Computed values

r²SCAN predicts that BaSrCuGe3 (space group Fmmm) has a barium electric field gradient (Vzz) of 3.23 ×10²¹ V/m², a barium electric field gradient (EFG) asymmetry parameter of 0.58, an abs(CQ) for Ba of 18.4 MHz, a highest zero-field quadrupole resonance frequency of the Ba nuclei of 9.70 MHz, a strontium electric field gradient (Vzz) of -1.11 ×10²¹ V/m² and a strontium electric field gradient (EFG) asymmetry parameter of 0.43.

r²SCAN gives TlCu2O2(SeO4)2 (space group C2/m) a selenium electric field gradient (Vzz) of 7.97 ×10²¹ V/m² and a selenium electric field gradient (EFG) asymmetry parameter of 0.97.